LuYO2I2 (space group Pmma) by HSE06+D3 -> calculated band gap 4.31 eV
CdCrF$_{5}$ (space group C2/c) by r2SCAN+U -> magnetic moment 0.00 μB per atom
CaBe$_{2}$As$_{2}$ (space group P$\bar{3}$m1) by r²SCAN -> formation energy -0.76 eV per atom
FeSbO$_{4}$ (space group Cmmm) by r2SCAN+U -> largest atomic moment 4.03 μB, magnetisation 0.00 T
Ba$_{2}$FeZrO$_{6}$ (space group Fm$\bar{3}$m) by r2SCAN+U -> largest atomic moment 3.64 μB, magnetisation 0.00 T, size of the spin polarisation at Fermi level 0.0 %, lead of parallel spins over the best other order -8 meV per magnetic atom
LiCoO2 (space group Fd-3m), element: Li by r2SCAN+U -> mean voltage of taking out all its Li 4.42 V
HgTiO$_{3}$ (space group R$\bar{3}$) by r²SCAN -> density 7.96 g/cm³, energy above competing phases 55 meV/atom, cohesive energy 4.84 eV/atom
Mn3Fe5 (space group P4/mmm) by r²SCAN -> density 7.38 g/cm³, energy above competing phases 26 meV/atom, cohesive energy 4.10 eV/atom, states at Fermi level 0.73 per eV per atom
LiLaRuH6 (space group F-43m) by GGA-PBE -> formation energy -0.51 eV per atom
PbSeO4 (space group I41/a) by r²SCAN -> formation energy -1.03 eV per atom; vs experiment: PbSeO4 (orthorhombic): formation enthalpy -617 kJ/mol
MnFeO$_{3}$ (space group Cc) by r²SCAN (remark: the magnetic order is undecided) -> magnetic moment 0.00 μB per atom
Li$_{2}$CuP (space group P6$_{3}$/mmc) by GGA-PBE -> magnetic moment 0.00 μB per atom